Calculated properties

Task: estimate the DFT (r2SCAN) result for an O atom (bonded to 1 In, 1 Ga and 1 Zn; 2.75 Å from the defect) at interstitial H (charge -1; as H on metal; nearest metals Zn at 1.6 Å, Zn at 1.8 Å, Zn at 2.7 Å, Zn at 3.0 Å and Ga at 3.1 Å) in amorphous phase of In-Ga-Zn-O with 1:1:4 cation stoichiometry (remark: not checked against measurements; a learned potential made the glass; usually not the lowest form at this charge; without the cell's charged background, about 0.2 eV higher per unit of positive charge; with the core hole its sign may differ).
Answer: O 1s binding energy shift without final-state effects, relative to the O average in the defect-free film 0.13 eV and O 1s binding energy shift in the initial-state approximation, relative to the same atom without the defect -0.08 eV

Q: What does DD-r2SCAN give for the N_{O}-N_{O} complex in baddeleyite-type HfO2 (lowest-energy structure taken separately for each charge) (remark: the spin is unsure; the supercell may bias an open shell's anisotropy; not checked against measurements)?
A: The sensitivity of the defect formation energy to biaxial tensile strain in the (001) plane, charge state +2, electron chemical potential at the VBM is -56 meV/% and the formation energy strain slope, uniaxial tension ∥ [100], q = +2, E_F − E_VBM = 0 is 13 meV/%.

Q: What does r2SCAN-D4/SMD//B3LYP-D4 give for aqueous-phase Si–N bond cleavage by H2O, assisted by H3PO4, at the Si(NH2)2-NH linkage of the ring Si(NH2)2NH(SiH2NH)3 (cluster model of silicon nitride) (3 added explicit waters, c(etchant) = 1 mol/L, along the associative path) (remark: this method missed its lab check; probably overstates the barrier, as another protonated group would leave first; another path, with a much lower barrier, may be taken instead; ωB97M-V's Si-N barriers are far below those from measured etch rates)?
A: The largest free energy barrier at 25 °C measured from the reactants or any preceding minimum is 53.8 kJ mol⁻¹ and the log10 of the per-bond transition state theory rate in s⁻¹ at 25 °C in 1 M etchant is 3.4.

Q: What does RPBE on r2SCAN geometries give for Y_Ru in a-Ru80P20 (mean across local environments, one per site) (remark: not checked against measurements; a learned potential made the glass; only 1 site gave a value; sites were chosen for an easy hop of the host's atom)?
A: The energy gained on bringing a Ru vacancy from far away to a neighbouring site is 0.47 eV and the migration barrier into a neighboring Ru vacancy is 0.61 eV.

Q: What does hybrid DFT (HSE06) give for the N_{O}-F_{i} complex in m-ZrO2 (charge -1, spin 1/2, on the O site with 3 Zr at a mean 2.09 Å, about C1 symmetry, nucleus: Zr with 6 O at 2.07 to 2.35 Å, 1 N at 2.13 Å and 1 F at 2.54 Å, 2.13 Å from the atom with the most spin) (remark: this charge is never the stable one)?
A: The C_Q(⁹¹Zr) is -49.2 MHz, the η is 0.73, the spin density integrated over the atom's Voronoi cell is -0.003 electrons, the integrated p spin density inside the atomic PAW sphere is 0.001 electrons, the d-projected spin magnetization within the atom's PAW sphere is -0.005 electrons and the f component of the site's PAW-sphere spin magnetisation is 0.001 electrons.

Q: What does HSE06 on r2SCAN geometries give for GaSb (F-43m) with Sn on 6.25% of the Ga sites (1.1×10²¹ cm⁻³) (periodic array of neutral dopants, at the undoped r2SCAN+rVV10 lattice, no spin-orbit coupling) (remark: not checked against measurements)?
A: The dopant scattering strength for electrons 0.17 eV from the band edge at scattering vector 1.03 Å⁻¹, as rms matrix element times cell volume is 57 eV Å³.

Q: What does DFT (r2SCAN) give for vacancy-mediated nickel self-diffusion in orthorhombic Ni2Si in Pnma (self-diffusion, lattice parameters ordered b < a < c) (remark: not checked against measurements; activation energies built on it missed their lab check)?
A: The E_m in the (100) plane is 1.13 eV and the upper bound on the 3D migration barrier is 1.40 eV.

Task: estimate the HSE06 on r2SCAN geometries result for GaP:Si (F-43m, [Si] = 1.5×10²¹ cm⁻³, 6.25% of the P sublattice) (periodically doped with neutral impurities, r2SCAN cell parameters from before doping, excluding SOC) (remark: not checked against measurements).
Answer: energy separation of the L valley from the lowest conduction band minimum in the undoped crystal 0.238 eV, doping-induced shift of the L valley relative to the conduction band edge 0.033 eV, energy of the Γ valley above the CBM (undoped) 0.505 eV and Gamma-valley energy shift with respect to the CB edge due to doping 0.136 eV

Q: What does binary-encounter-Bethe (BEB) theory on G0W0 levels//ωB97X-D3(BJ) give for gaseous GaMe2(NEtMe) (name: (ethylmethylamido)dimethylgallium) (remark: not checked against measurements)?
A: The total cross section for ionization by electron impact at 10 eV is 0.348 Å², the total cross section for ionization by electron impact at 12 eV is 1.08 Å², the total cross section for ionization by electron impact at 15 eV is 3.12 Å², the total cross section for ionization by electron impact at 20 eV is 7.97 Å², the total cross section for ionization by electron impact at 30 eV is 14.8 Å² and the total cross section for ionization by electron impact at 50 eV is 20.3 Å².

Q: What does PBE0-D3(BJ)/SMD//B3LYP-D4 give for the aqueous cleavage of the Ga-O bond of Ga(OH)2(H2O)-OSn(OH)3 (a cluster model of an oxide of In, Ga, Zn or Sn, such as IGZO or ITO) by HF2⁻ (3 extra explicit H2O, [etchant] = 1 M, incoming ligand coordinates to the metal first) (remark: this method missed its lab check; the metal has fewer neighbors than in many solids, so may react far more easily than its film; the metal may hold too few waters; ωB97M-V's barriers on metals are below measured ones; forms with a further bridge, which can be much lower, were left out)?
A: The largest free energy barrier at 25 °C measured from the reactants or any preceding minimum is 27.4 kJ mol⁻¹ and the log10 of the per-bond transition state theory rate in s⁻¹ at 25 °C in 1 M etchant is 8.0.

Task: estimate the PBEsol ΔSCF on r2SCAN+rVV10 geometries result for a surface Al atom (bonded to F and 3 N; 1.7 Å below the adsorbate-free surface's top heavy atom; one of 3 alike) beside intact adsorbed AlMe3 on AlN(0001) slab with three F adatoms per four first-layer Al atoms (adsorption density 1.00 nm⁻²) (remark: its lab check passed, but had no case like this; the slab has an unscreened polarization field; the slab's own field lowers the top's lines by roughly 0.55 eV against the substrate's; its calibration, in a metal, may not carry over; a bond of the surface opens).
Answer: Al 2p3/2 binding energy (referenced to the vacuum level of the adsorbate-free surface, calibrated to one measured line) 79.57 eV

Q: What does harmonic transition-state theory on optB88-vdW//rev-vdW-DF2 give for the reaction Si2H6* → 2 SiH3* on Si-terminated IrSi(011) (axes b < a < c) precovered with 2.5 CH2CHCH2 per nm² (surface cell area 1.57 nm²) (remark: the same calculation in rev-vdW-DF2 missed its lab check on clean surfaces' barriers; it may split as it lands; the path may rise further; only an estimate, as no saddle converged)?
A: The log10 of the rate constant of the forward reaction in s⁻¹ at 200 °C is 7.1, the log10 of the rate constant of the forward reaction in s⁻¹ at 300 °C is 7.7 and the log10 of the rate constant of the forward reaction in s⁻¹ at 400 °C is 8.2.

Task: estimate the harmonic transition-state theory on r2SCAN+rVV10//rev-vdW-DF2 result for the reaction Co(CO)3(NO)* → Co(CO)3* + NO* on Co/Si-terminated CoSi(100) precovered with 2.6 N(CH3)2 per nm² (1.17 nm² cell) (remark: the same calculation in rev-vdW-DF2 missed its lab check on clean surfaces' barriers; the layer rearranges into a higher form than its reference, and a lower one may exist; no saddle, as the path falls straight to the products; the slab's lower magnetic state isn't used; may be too fast, as any rise to the separated fragments isn't counted).
Answer: common logarithm of the reaction probability per surface collision from the gas phase at 300 °C, layer blocking not included 0.0

Q: What does DFT-LDA give for monoclinic P21/c HfO2 with 6.25% cation-site Sc doping and 1.56% of O sites vacant for charge compensation (polar-phase (001) in-plane lattice, ε_∥ = +1%, this phase in its lowest-energy epitaxial orientation, single quasirandom Hf30Sc2O63 supercell) (remark: not checked against measurements)?
A: The ΔE vs. polar Pca21 film is -49.2 meV per formula unit.

Q: What does DFT (r2SCAN) give for an ordered alloy formed by replacing 1 out of every 16 Cu atoms with S in Cu in Fm-3m (neutral Cu15S cell of space group Im-3m, uniaxial tension along [110], other stress components relaxed) (remark: not checked against measurements; earlier instabilities weren't tested)?
A: The theoretical tensile strength, taken at the first true-stress peak is 4.30 GPa, the engineering tensile strain at peak stress is 7.5 % and the change in ideal tensile strength relative to the pure host is -20.8 %.

Task: estimate the r2SCAN+rVV10 result for SnS-type Janus monolayer Pb2STe having Pb–S atoms on the top face and Pb–Te atoms on the bottom face (second-lowest form kept from a search in a 2×2 cell, on the polar form's lattice, space group Cmm2) (remark: not checked against measurements; only roughly relaxed, and may have returned to the polar or another known form).
Answer: energy referenced to the polar state -2.00 meV per 4-atom cell, magnitude of ΔV across it 0.23 V and out-of-plane distance Δz between the two surface atomic planes 2.99 Å

Q: What does hybrid DFT (HSE06) give for a single H substituting for one O in amorphous In–Nb oxide of composition In:Nb = 5:1 (per-site values, averaged) (remark: a learned potential made the glass; not checked against measurements; the RPA puts such levels lower in energy; single trapped electrons weren't searched, and may be lower in hybrids; some of its traps are shallow in r2SCAN, and may ionise in a larger cell)?
A: The transition level ε(+/-) measured down from the CBM is -0.71 eV and the E_C − ε(+1/-1) after any downhill hop in each charge state is -0.95 eV.

Task: estimate the harmonic transition-state theory on RPBE//rev-vdW-DF2 result for the reaction HfCp2Cl* → HfCp2* + Cl* on Si-terminated HfSi(210) (axes b < c < a).
Answer: log10 of the rate constant of the forward reaction in s⁻¹ at 200 °C 8.2, log10 of the rate constant of the forward reaction in s⁻¹ at 300 °C 9.2, log10 of the rate constant of the forward reaction in s⁻¹ at 400 °C 9.9 and log10 of the reverse rate constant in s⁻¹ at 300 °C, per site at unit coverages 13.1

Task: estimate the optB88-vdW on rev-vdW-DF2 geometries result for an ordered monolayer of the thiol C4H10S (R-SH → RS* + ½ H2, R = butyl) on clean Al(111) (4.84 × 10¹⁴ molecules/cm², 1 per cell) (remark: not checked against measurements; a thicker slab binds a little more weakly).
Answer: reaction energy per molecule relative to the uncoated surface and gas-phase molecules (negative = favorable) -1.57 eV

Q: What does DFT (r2SCAN) give for Os migration by the vacancy mechanism in NbAl3 in I4/mmm (on Al's site, paired with a vacancy of Al, rich limits set by the pure elements or spontaneous vacancies, ignoring other compounds) (remark: this method missed its lab check; diffusion in real samples may be far faster)?
A: The Nb-rich activation energy for diffusion via equilibrium vacancies is 2.85 eV and the Al-rich activation energy for diffusion via equilibrium vacancies is 3.49 eV.

Q: What does DLPNO-CCSD(T)/CBS//B3LYP-D4 plus ωB97M-V/SMD solvation give for the aqueous cleavage of the Si-O bond of Si(OH)2F-OSi(OH)3 (a cluster model of SiO2) by F⁻ (2 further explicit waters, etchant at 1 mol/L, associative path) (remark: this method missed its lab check; the change with temperature is unreliable)?
A: The log10 of the per-bond transition state theory rate in s⁻¹ at 80 °C in 1 M etchant is 3.8.

Task: estimate the result of a mean-field microkinetic model on optB88-vdW//rev-vdW-DF2 (worse than guessing on published processes) for the three-pulse thermal ALD process for Mo5Si3 with MoCl4 first, Si2Cl6 second and H2 third on Si-terminated Mo5Si3(110) (doses: 10 Pa for 2 s then 100 Pa for 10 s then 100 Pa for 10 s, with 5 s purges) (remark: this model missed its lab check; depends on steps whose barriers are unknown; some by-products' volatility is assumed; no growth of Mo5Si3, with solid MoCl2 favoured; that may be false, as this functional puts deposition too far uphill).
Answer: net number of Mo atoms deposited per unit area per cycle at 100 °C 0.00 atoms/nm² and net number of Si atoms deposited per unit area per cycle at 100 °C 0.00 atoms/nm²

Task: estimate the rev-vdW-DF2//r2SCAN+rVV10 result for the removal of one surface atom as SrF2(g) on initially bare tetragonal SrTiO3(001), TiO2-ended, after replacing 9.9 O per nm² by 2 F each (1.21 nm² cell) (remark: not checked against measurements; a rebuilt layer, which a real surface needn't reach; an upper bound; the slab may be too thin).
Answer: E_rem, lowest value among the sites found, any ligands sourced from the surface 4.34 eV

Q: What does r2SCAN with a full core hole give for an O atom (neighbours Ga at 1.83 Å (which has 4 O), Zn at 1.93 Å (4 O), In at 2.16 Å (5 O)) in amorphous phase of In-Ga-Zn-O with 3:1:1 cation stoichiometry (undefected host, quenched structure no. 6, broadening width 1 eV, energies corrected to reproduce the experimental peak in ZnO) (remark: not checked against measurements; a learned potential made the glass)?
A: The maximum cross-section σ_max of the 1st of 2 O K-edge absorption peaks is 0.93 Mb and the O K-edge XAS peak cross-section (peak 2 of 2) is 0.94 Mb.